First-principles data

r²SCAN predicts that a neutral F self-interstitial in Rb2TcF6 in P-3m1, trigonal (27 atoms/cell) (remark: doubtful: the average over energy may be far from the value at the Fermi level itself, and can even change the other way) has a density of states within about 0.4 eV of the Fermi energy of 0.794 states/eV per atom.
rev-vdW-DF2 predicts that a neutral Ag-site vacancy (site 2 of 2) in Ag4Al3 in R3, rhombohedral (28 atoms/cell) has a density of states within about 0.4 eV of the Fermi energy of 0.311 states/eV per atom.